compound & space group & theory & volume [Å³ per atom] \\
\hline
In2Au3Sb5 & R3m & HISS & 31 \\
trizinc divanadate & P$\bar{1}$ & PBEsol & 12 \\